subsurface interstitial B under the ferromagnetic Ni(111) surface, 2.1 B atoms/nm², most stable site up to 2.15 Å deep; rev-vdW-DF2; vibrational frequency of B in the fixed host (lowest of three modes): 590 cm⁻¹; vibrational frequency of B in the fixed host (middle of three modes): 594 cm⁻¹; vibrational frequency of B in the fixed host (highest of three modes): 672 cm⁻¹